Q: What does r2SCAN give for Sr2NiSbO6 (space group No. 87)?
A: The formation energy per atom is -2.1 eV atom⁻¹.

Task: estimate the r2SCAN result for Cu5ScS4 (space group No. 111).
Answer: net magnetization 0.0 μB per atom

Task: estimate the r2SCAN result for Ca2CoRuO6 (space group No. 14).
Answer: cell volume per atom 11 Å3/atom

Q: What does r2SCAN give for Na2LiNbO4 (space group No. 7)?
A: The ρ is 3.12 g/cm^3, the energy relative to the most stable decomposition products is 43 meV/atom and the cohesion energy is 5.15 eV atom⁻¹.

Task: estimate the r2SCAN result for Cu3Ru7O20 (space group No. 65).
Answer: ρ 6.55 g/cm^3, energy relative to the most stable decomposition products -2 meV/atom, cohesion energy 4.78 eV atom⁻¹ and DOS at the Fermi level 0.41 per eV per atom

Q: What does GW (G0W0@HSE06) give for lithium orthotitanate (space group No. 63)?
A: The calculated energy gap is 8.2 eV.

Q: What does r2SCAN give for K2HfS3 (space group Pnma)?
A: The cell volume per atom is 29 Å3/atom.

Task: estimate the r2SCAN+rVV10 result for Cu3W2Cl9 (space group No. 1).
Answer: cell volume per atom 21 Å3/atom

Task: estimate the PBE result for GdTiC2 (space group R-3m).
Answer: net magnetization 0.0 μB per atom

Task: estimate the r2SCAN result for EuAu6Si3 (space group No. 12).
Answer: ρ 11.92 g/cm^3, energy relative to the most stable decomposition products 18 meV/atom, cohesion energy 3.97 eV atom⁻¹ and DOS at the Fermi level 0.34 per eV per atom

Q: What does PBE give for BaCuF2 (space group No. 225)?
A: The net magnetization is 0.0 μB per atom.

Task: estimate the LAK result for Na5Al2P (space group No. 187).
Answer: net magnetization 0.0 μB per atom

Task: estimate the r2SCAN+U result for RbTiF5 (space group No. 74).
Answer: ρ 3.29 g/cm^3 and energy relative to the most stable decomposition products 7 meV/atom

Q: What does r2SCAN give for NaCrHfTe4 (space group No. 8)?
A: The formation energy per atom is -0.8 eV atom⁻¹.

Q: What does PBE give for VS2Cl2 (space group No. 12)?
A: The net magnetization is 0.0 μB per atom.

Task: estimate the PBE result for Mn3IrPd2 (space group No. 123).
Answer: formation energy per atom -0.3 eV atom⁻¹